Simulation summary

the gas-phase protolysis Ir(acac)(cod) + N2H4 → Ir(NH2NH)(cod) + Hacac, Hacac: acetylacetone (enol), acac: acetylacetonate, cod: 1,5-cyclooctadiene; ωB97X-D3(BJ); ΔS of reaction at 1 bar and 298 K: 25.5 J/(mol K); zero-point energy correction to the reaction enthalpy: -2.0 kJ/mol
gas-phase oxidative-addition pathway from Ru(CO)4 + H2 to RuH2(CO)4; ωB97X-D3(BJ); ΔS of reaction at 1 bar and 298 K: -127.2 J/(mol K); zero-point energy correction to the reaction enthalpy: 17.3 kJ/mol
gas-phase reaction MoOF4 + Si(OH)3(Si(OH)3) → MoO(Si(OH)3)F3 + SiF(OH)3, second reactant: a molecular model of an oxygen vacancy, which is an Si-Si bond; surface modeled: silica; ωB97X-D3(BJ); ΔS of reaction at 1 bar and 298 K: 26.4 J/(mol K); zero-point energy correction to the reaction enthalpy: -0.7 kJ/mol
gas-phase silylation reaction YCl3 + Si2H6 → Y(SiH3)Cl2 + SiH3Cl; ωB97X-D3(BJ); ΔS of reaction at 1 bar and 298 K: 25.9 J/(mol K); zero-point energy correction to the reaction enthalpy: -1.6 kJ/mol
gas-phase conversion of (C5H5)Ni(allyl) to (C5H5)NiH by SiH2Cl2 with release of SiHCl2CH2CHCH2; ωB97X-D3(BJ); ΔS of reaction at 1 bar and 298 K: 49.1 J/(mol K); zero-point energy correction to the reaction enthalpy: -8.1 kJ/mol
gas-phase oxidative-addition pathway from Ir(CH2CHCH2)(CO)3 + NH3 to IrH(CH2CHCH2)(NH2)(CO)3; ωB97X-D3(BJ); ΔS of reaction at 1 bar and 298 K: -140.7 J/(mol K); zero-point energy correction to the reaction enthalpy: 1.3 kJ/mol
gas-phase silylation reaction TiI4 + Si2H6 → Ti(SiH3)I3 + SiH3I; ωB97X-D3(BJ); ΔS of reaction at 1 bar and 298 K: 20.7 J/(mol K); zero-point energy correction to the reaction enthalpy: 1.4 kJ/mol
gas-phase reaction Rh(CH2CHCH2)3 + HCOOH → Rh(CH2CHCH2)2(HCOO) + CH3CHCH2; ωB97X-D3(BJ); ΔS of reaction at 1 bar and 298 K: 10.6 J/(mol K); zero-point energy correction to the reaction enthalpy: -2.6 kJ/mol
the gas-phase reaction Hf(CH3O)3Cp + C6H5OH → Hf(OC6H5)(CH3O)2Cp + CH3OH, second reactant: a molecular model of a phenolic hydroxyl; surface modeled: an oxidised carbon mask, or a resist; ωB97X-D3(BJ); ΔS of reaction at 1 bar and 298 K: -24.4 J/(mol K); zero-point energy correction to the reaction enthalpy: -0.6 kJ/mol
the gas-phase protolysis SiCl4 + H2O → SiCl3OH + HCl; ωB97X-D3(BJ); ΔS of reaction at 1 bar and 298 K: 18.3 J/(mol K); zero-point energy correction to the reaction enthalpy: -5.5 kJ/mol
gas-phase ligand exchange Pt(MeCp)(CH3)3 + AlCl3 → Pt(MeCp)(CH3)2Cl + Al(CH3)Cl2; ωB97X-D3(BJ); ΔS of reaction at 1 bar and 298 K: 10.7 J/(mol K); zero-point energy correction to the reaction enthalpy: -2.3 kJ/mol
gas-phase ligand exchange WH2Cp2 + AlCl3 → WH2CpCl + AlCpCl2; ωB97X-D3(BJ); ΔS of reaction at 1 bar and 298 K: 47.7 J/(mol K); zero-point energy correction to the reaction enthalpy: -4.3 kJ/mol
the gas-phase protolysis Si(CH3)3(N(CH3)2) + N2H4 → Si(CH3)2(N(CH3)2)(NHNH2) + CH4; ωB97X-D3(BJ); ΔS of reaction at 1 bar and 298 K: -23.6 J/(mol K); zero-point energy correction to the reaction enthalpy: -3.4 kJ/mol
gas-phase reaction HfCp2Cl2 + Si(O)(OSiH3)2 → Hf(OSiCl(OSiH3)2)Cp2Cl, second reactant: a molecular model of a silanone, which is an Si=O; surface modeled: silica; ωB97X-D3(BJ); ΔS of reaction at 1 bar and 298 K: -198.4 J/(mol K); zero-point energy correction to the reaction enthalpy: 5.9 kJ/mol
IrF6 + Zn(C2H5)2 → Ir(C2H5)F5 + Zn(C2H5)F (gas-phase ligand exchange); ωB97X-D3(BJ); ΔS of reaction at 1 bar and 298 K: 25.9 J/(mol K); zero-point energy correction to the reaction enthalpy: 0.1 kJ/mol
gas-phase oxidative addition Ir(MeCp) + SiH4 → IrH(MeCp)(SiH3); ωB97X-D3(BJ); ΔS of reaction at 1 bar and 298 K: -154.5 J/(mol K); zero-point energy correction to the reaction enthalpy: 8.9 kJ/mol
gas-phase ligand exchange Ir(Me-amd)(CO)2 + BH3 → IrH(CO)2 + BH2N(C(CH3)(NCH3))(CH3), Me-amd: N,N'-dimethylacetamidinate; ωB97X-D3(BJ); ΔS of reaction at 1 bar and 298 K: 38.2 J/(mol K); zero-point energy correction to the reaction enthalpy: 7.2 kJ/mol
gas-phase abstraction Ru(C2H5)Cp(CO)2 + Cl → Ru(C2H4)Cp(CO)2 + HCl; ωB97X-D3(BJ); ΔS of reaction at 1 bar and 298 K: 34.3 J/(mol K); zero-point energy correction to the reaction enthalpy: -21.1 kJ/mol
gas-phase oxidative-addition pathway from Co(CO)3 + SiH2Cl2 to Co(SiH2Cl)Cl(CO)3; ωB97X-D3(BJ); ΔS of reaction at 1 bar and 298 K: -161.9 J/(mol K); zero-point energy correction to the reaction enthalpy: 4.1 kJ/mol
gas-phase protolysis Ni(acac)2 + CH3OH → Ni(CH3O)(acac) + Hacac, Hacac: acetylacetone (enol), acac: acetylacetonate; ωB97X-D3(BJ) (remark: a ground state's spin is unsure); ΔS of reaction at 1 bar and 298 K: 27.5 J/(mol K); zero-point energy correction to the reaction enthalpy: 0.7 kJ/mol
gas-phase reaction between AlH(CH3)2 and SiF2 yielding the insertion product AlH(SiF2CH3)(CH3); ωB97X-D3(BJ); ΔS of reaction at 1 bar and 298 K: -149.4 J/(mol K); zero-point energy correction to the reaction enthalpy: 10.1 kJ/mol
gas-phase addition Nb((CH3)3CN)(N(CH3)2)3 + SiH4 → NbH(SiH3NC(CH3)3)(N(CH3)2)3; ωB97X-D3(BJ); ΔS of reaction at 1 bar and 298 K: -168.7 J/(mol K); zero-point energy correction to the reaction enthalpy: 14.8 kJ/mol
SiCl4 + SiH4 → SiHCl3 + SiH3Cl (gas-phase ligand exchange); ωB97X-D3(BJ); ΔS of reaction at 1 bar and 298 K: 29.0 J/(mol K); zero-point energy correction to the reaction enthalpy: 5.1 kJ/mol
gas-phase reaction TiBr4 + HCOOH → Ti(HCOO)Br3 + HBr; ωB97X-D3(BJ); ΔS of reaction at 1 bar and 298 K: -4.7 J/(mol K); zero-point energy correction to the reaction enthalpy: -12.8 kJ/mol